First-principles data

## near-interface C dangling bond with three Si back-bonds at SiO2/4H-SiC(1-100), interface 2, 1.4 Å inside the 4H-SiC
HSE06 results
remark: one site in one model; this method failed its lab check
transition level above valence band of 4H-SiC (0/-1): 1.71 eV
transition level below conduction band of 4H-SiC (0/-1): 1.42 eV
transition level above valence band of amorphous SiO2 (0/-1): 4.21 eV
transition level below conduction band of amorphous SiO2 (0/-1): 3.26 eV